First-principles data

1. InGaSSe [R3m]: GW (G0W0@PBEsol) theoretical band gap 1.71 eV
2. monoclinic ordered Ag2Se0.5Te0.5 [Pc, No. 7]: LDA (remark: doubtful: the gap is so narrow that the bands may be crossed or inverted) theoretical band gap 0.08 eV
3. monoclinic YGaAl2N4 [Pm, No. 6], constrained to the InGaAl2N4 lattice: BLYP theoretical band gap 2.20 eV
4. monoclinic ordered IrNiSi0.5Ge1.5 [Pm, No. 6], at a pressure of 4 GPa: PBEsol theoretical band gap 0.00 eV
5. tetragonal GeSb2S4 [I-4m2, No. 119], at a pressure of 1 GPa: PBE theoretical band gap 0.00 eV
6. tetragonal TiTaO4 [P-421m, No. 113], -0.75% (001) biaxial strain: SCAN theoretical band gap 0.15 eV
7. rhombohedral TlLuTe2 [R-3m, No. 166]: PBEsol theoretical band gap 0.29 eV
8. monoclinic NaLi2Sc3N3Cl3 [Cm, No. 8], -1.2% (010) biaxial strain: HSE06 theoretical band gap 4.80 eV
9. HfZrS2Se2 [Pm], +1.6% uniaxial strain along [010]: GW (G0W0@PBE) theoretical band gap 1.09 eV
10. trigonal Sc2Ge2Te5 [P-3m1, No. 164]: LDA theoretical band gap 0.63 eV
11. trigonal InGaAlN3 [P3m1, No. 156]: PBEsol0 theoretical band gap 2.52 eV
12. tetragonal NaLi2CuO2 [I4mm, No. 107], -3% (001) biaxial strain: LDA theoretical band gap 2.54 eV